DFT results

crystal; symmetry; system; theory; remark; net spin magnetization integrated over the cell [μ_B]; largest local spin magnetic moment μ_spin [μ_B]
ordered Ga₀.₂Al₀.₈As₀.₆Sb₀.₄; #8; Si substitutional on Sb (site 1 of 2), 1 in 6; r²SCAN; doubtful; 0.111; 0.011
Zn₂CdMg₃O₆; #156; Ni substitutional on Zn (site 1 of 2), 1 in 6; LAK; doubtful: the moment doesn't fit the electron count, so bands are partly filled on this k-mesh; 2.125; 1.684
PbSi2N4; I-42d; Sb substituting for Pb, 1 in 4; GGA-PBE; doubtful; 0.409; 0.074
zirconium trisulfide; #11; vanadium substitutional on Zr, under +2% of biaxial strain in the (001) plane, 25% V; r²SCAN; -; 1; 1.358
rhenium nitride tetrachloride; #79; neutral missing Re atom, 24-atom cell; GGA-PBE; -; 1; 0.427
β-germanium nitride; #176; C substitutional on N (site 2 of 2), 1 in 16; PBE+D3(BJ); -; 1; 0.878
Mo2SSe3; P-3m1; Nb substituting for Mo (next to 3 S and 3 Se), 1 in 12; PBE+D3(BJ); doubtful; 0.133; 0.031
Sr2TiRuO6; I4/m; F substituting for O (6-fold site), 16.7% F; LAK; -; 1; 0.774
In₃As₂Sb; #119; Ge substitutional on Sb, 1 in 5; revPBE; doubtful; 0.347; 0.072
ZrO2; P42/nmc; Ta substituting for Zr, 25% Ta; DFT-LDA; doubtful: the moment doesn't fit the electron count, so bands are partly filled on this k-mesh; 0.767; 0.239
cobalt metavanadate; #12; neutral missing vanadium atom, 27-atom cell; GGA-PBEsol; -; 10; 2.424
In2GaN3; P3m1; neutral Ga vacancy (site 1 of 2), 36-atom cell; PBEsol+D3(BJ); doubtful: the moment doesn't fit the electron count, so bands are partly filled on this k-mesh; 2.75; 0.235
strontium tungstate; #141; vanadium substitutional on W, 12.5% V; PBEsol+U; -; 1; 0.255
ordered W₀.₇₅Mo₀.₂₅O₃; #75; neutral missing O atom (site 5 of 6), 32-atom cell; GGA-PBEsol; doubtful; 0.223; 0.060
silica; #4; neutral missing Si atom (site 1 of 2), 36-atom cell; AM05; -; 4; 0.918
thortveitite-type magnesium pyroarsenate; -; P substitutional on O (site 2 of 3), 14.3% P; GGA-PBE; -; 1.096; 0.415
AlInO₃; #194; neutral missing In atom, 30-atom cell; GGA-PBEsol; -; 3; 0.292
Y₄AsO₄Cl; #10; N substitutional on O (site 1 of 2), 25% N; GGA-PBE; doubtful: the moment doesn't fit the electron count, so bands are partly filled on this k-mesh; 0.666; 0.223
Cr₄AlCuS₈; #119; neutral Cu-on-S antisite defect (next to 1 Al and 3 Cr), 28-atom cell; r²SCAN; doubtful: the moment doesn't fit the electron count, so bands are partly filled on this k-mesh; 24.89; 2.834
ordered Ge₁.₅Si₁.₅N₄; #174; C substitutional on N (next to 3 Si), 6.25% C; DFT-LDA; -; 1; 0.227
HfSnO4; Cmmm; neutral Sn vacancy, 24-atom cell; DFT-LDA; -; 3.998; 0.730
ordered Si₀.₇₅Ge₀.₂₅O₂; #5; neutral missing Si atom (site 1 of 2), 24-atom cell; WC; -; 4; 0.918
SnSSe; P3m1; Nb substituting for Sn (next to 6 S), 1 in 8; PBE+D3(BJ); doubtful: the moment doesn't fit the electron count, so bands are partly filled on this k-mesh; 0.556; 0.205
magnesium metavanadate; #38; P substitutional on O (1-fold site), 1 in 24; r²SCAN; -; 1; 0.343
ilmenite lithium niobate; -; neutral native Nb interstitial, 40-atom cell; GGA-PBEsol; -; 1.001; 0.218
ordered W₀.₅Mo₀.₅S₀.₅Te₁.₅; #156; Sb substitutional on Te (site 1 of 3), 8.33% Sb; DFT-LDA; doubtful; 0.004; 0.001
KLiSnN2; P-4m2; Ga substituting for Sn, 1 in 6; vdW-DF-cx; -; 1; 0.151
Suzuki-type MgLi₆Cl₈; #225; neutral missing Cl atom (5-fold site), 30-atom cell; GGA-PBEsol; -; 1; 0.058
ordered AlTe₀.₅Se₀.₅; -; As substitutional on Te (site 3 of 3) in a sheet, 16.7% As; r²SCAN; -; 1; 0.251
ordered In₀.₅Ga₀.₅N; #156; C substitutional on N (next to 4 Ga), under +2.4% of biaxial strain in the (0001) plane (on the ordered crystal's own axes), 6.25% C; GGA-PBEsol; doubtful; 0.242; 0.038
ordered GaSe₀.₆₂₅S₀.₃₇₅; #1; Cl substitutional on S (site 2 of 3), 1 in 6; PBE+D3(BJ); doubtful: the moment doesn't fit the electron count, so bands are partly filled on this k-mesh; 0.556; 0.034
fluorite cerium dioxide; -; neutral F interstitial, 24-atom cell; LAK; -; 0.999; 0.086